{"compound": "ditungsten nitride", "space_group": "I4₁/amd", "system": "Ca-for-W substitution", "method": "PBEsol on r²SCAN geometries", "remark": "not checked against measurements; the host's order may not be its lowest", "solution energy (against bulk Ca and bulk W) [eV]": -0.57}
{"compound": "amorphous Ga-Zn oxide (Ga:Zn = 5:1)", "system": "Ga atom (bonded to 4 O at 1.86 to 1.91 Å), defect-free, quenched sample 6", "method": "r²SCAN with semicore states", "remark": "such values missed their lab check; a learned potential made the glass; the sign means little, as η is near 1", "quadrupole coupling C_Q of ⁷¹Ga [MHz]": -19.2}
{"compound": "hydroxylated β-Ga₂O₃(010) with 5.8 terminal and 5.8 bridging OH/nm²", "system": "reaction O-H* + GaBr3 → O-GaBr2* + HBr (first ligand exchange), 1.37 nm² surface cell", "method": "r²SCAN+rVV10", "remark": "not checked against measurements", "adsorption energy before reaction (negative if bound) [eV]": -1.86, "reaction energy (from the separated reactants to the separated products) [eV]": -0.63, "reaction energy (from the separated reactants to the separated products, at the best site found) [eV]": -1.22, "reaction energy (from the separated reactants to the adsorbed products, before desorption) [eV]": -1.05, "desorption energy of the gaseous product [eV]": 0.42}
{"compound": "reaction 2 MoOCl4(g) + Si2H6(g) → MoSi2(s) + MoO2Cl2(g) + 3 Cl2(g) + 3 H2(g)", "method": "ωB97M(2) with measured sublimation enthalpies and rev-vdW-DF2's formation energy of the solid", "remark": "the same calculation in ωB97M-V missed its lab check", "reaction enthalpy at 298 K [eV]": 3.39}
{"compound": "V_O near the a-HfO₂/1L-WSe₂ interface", "system": "site in the amorphous HfO₂ film, 2.0 Å off interface 1, CN = 3 (Hf)", "method": "HISS", "remark": "one site in one model; the defect moves or rebonds away from this site; includes a wider rearrangement of the stack; a lower structure may be missing; the same calculation in HSE06 missed its lab check", "effective correlation energy U (charge +1) [eV]": -0.43}
{"compound": "β-ZrF₄(100) with one additional formula unit of ZrF₄", "system": "reaction Zr* + F* + H2(g) → ZrH* + HF(g) at the added Zr atom (originally bonded to 6 F), 1.54 nm² surface cell", "method": "r²SCAN+rVV10", "remark": "not checked against measurements", "reaction energy of the ligand's uptake [eV]": 2.30}
{"compound": "ordered In₀.₇₅Al₀.₂₅As", "space_group": "P4̄3m", "system": "Rh-for-In substitution, chemically ordered alloy, growth conditions giving the lowest formation energy, Δμ(Rh) = -1.31 eV, Δμ(In) = -0.5 eV with respect to elemental Rh and In", "method": "r²SCAN+rVV10 with HSE06 band edges", "remark": "not checked against measurements", "formation energy with Fermi level at valence band top (charge +2) [eV]": 2.16, "formation energy with Fermi level at valence band top (charge +1) [eV]": 2.29, "formation energy with Fermi level at valence band top (charge 0) [eV]": 2.71, "formation energy with Fermi level at valence band top (charge -1) [eV]": 3.66, "formation energy with Fermi level in mid gap [eV]": 2.71}
{"compound": "reaction Rh(acac)(CO)2(g) + 19/6 O3(g) → Rh(s) + 3 CO2(g) + 4 CO(g) + 7/2 H2O(g)", "system": "acac: acetylacetonate", "method": "r²SCAN+rVV10//rev-vdW-DF2", "remark": "this method missed its lab check, putting depositions too far uphill", "electronic reaction energy [eV]": -21.03, "reaction free energy with each gas at 1 bar (200 °C) [eV]": -25.56, "reaction free energy with each gas at 1 bar (300 °C) [eV]": -26.47, "reaction free energy with each gas at 1 bar (400 °C) [eV]": -27.37}
{"compound": "first intermediate in the wet H₃PO₄/H₃O⁺ etch of SiCN, cleaving the Si-N bond of the cluster model Si(CH₃)(NH₂)₂-NHSiH₃ in aqueous solution", "system": "3 further explicit waters, etchant at 1 mol/L, its parts already together, associative path; at this point: adduct", "method": "ωB97M-V/SMD//B3LYP-D4", "Si-N Wiberg bond order (bond to the leaving group)": 0.82, "intrinsic atomic orbital charge on the central Si [e]": 1.67, "intrinsic atomic orbital charge on the leaving N [e]": -1.17, "Si-O Wiberg bond order (new bond)": 0.61}
{"compound": "gas-phase dissociative ionization e⁻ + Hf(NMe2) → Hf + NMe2⁺ (rearranged) + 2 e⁻", "method": "CCSD(T)//ωB97X-D3(BJ)", "remark": "not checked against measurements; an atom's spin-orbit lowering may be too small", "thermochemical threshold energy at 0 K [eV]": 9.75}
{"compound": "clean (001)-oriented C54 TiSi₂ surface", "system": "intact adsorbed CH3, surface coverage 0.64 nm⁻²", "method": "r²SCAN on r²SCAN+rVV10 geometries", "remark": "the thin slab distorts; the surface is metastable, as it has a lower form", "work function with the adsorbate [eV]": 3.67}
{"compound": "bimolecular oxidative-addition reaction between Ru(C₆H₆)(g) and HF(g) producing RuH(C₆H₆)F(g)", "method": "ωB97X-D3(BJ)", "F-H distance (reacting bond in the second reactant) [Å]": 0.93, "F-H Mayer bond order (reacting bond in the second reactant)": 0.97, "Hirshfeld charge on the F in the second reactant [e]": -0.22}
{"compound": "wurtzite Al₀.₆₇Sc₀.₃₃N(0001) sandwiched between short-circuited Ru(0001) electrodes", "system": "8 cation planes thick, ordered alloy with zigzag chains of the rarer cation, hcp Ru strained to fit the film, abrupt single-domain model, with 2/3 N added for each outermost cation at its top interface, polarized away from the top interface, planes counted from the interface that the polarization points away from", "method": "r²SCAN+rVV10", "remark": "not checked against measurements", "density of states at the Fermi level in cation plane 1 [per eV per cation]": 0.025, "density of states at the Fermi level in cation plane 2 [per eV per cation]": 0.0043, "density of states at the Fermi level in cation plane 3 [per eV per cation]": 0.00044, "density of states at the Fermi level in cation plane 4 [per eV per cation]": 0.00019, "density of states at the Fermi level in cation plane 5 [per eV per cation]": 0.00048, "density of states at the Fermi level in cation plane 6 [per eV per cation]": 0.0018}
{"compound": "C", "space_group": "Fd-3m", "system": "As on C's site next to Mg on C's site, charge 0, spin 1/2, about C3v symmetry, nucleus: C with 4 C at 1.49 to 1.55 Å, 4.84 Å from the atom with the most spin, mean of 3 alike", "method": "PBEsol on HSE06 geometries", "isotropic ¹³C hyperfine coupling a [MHz]": 4.63, "axial ¹³C hyperfine coupling b (A∥ = a + 2b) [MHz]": 0.86, "net spin on the atom (in its Voronoi cell) [electrons]": 0.007}
{"compound": "α-quartz SiO2(10-10) with 7.6 vicinal silanols per nm²", "system": "etch step (*O)3SiF + Cl2(g) → (*O)2SiClF + *OCl (Cl2 breaking the Si-O back bond), 1.31 nm² cell", "method": "RPBE//r²SCAN+rVV10", "remark": "not checked against measurements; the reference surface relaxed to a lower form", "adsorption energy before reaction (negative if bound) [eV]": 0.07, "reaction energy (from the separated reactants to the product) [eV]": 3.44, "reaction energy (from the separated reactants to the product, at the best site found) [eV]": 2.63}
{"compound": "amorphous indium-gallium oxide (1:1 In:Ga)", "system": "H atom (neighbours In at 1.73 Å (which has 4 O); nearest O at 2.60 and 2.72 Å) at an O vacancy holding two H (charge 0; as two H on metals; the missing O was bonded to 2 In and 1 Ga; nearest metals Ga at 1.7 Å, In at 2.2 Å, In at 2.2 Å, In at 3.6 Å and Ga at 3.7 Å)", "method": "HSE06 on r²SCAN geometries", "remark": "such values missed their lab check, which had only other elements; a learned potential made the glass", "quadrupole coupling C_Q of ²H [MHz]": 0.060, "field-gradient asymmetry η": 0.14}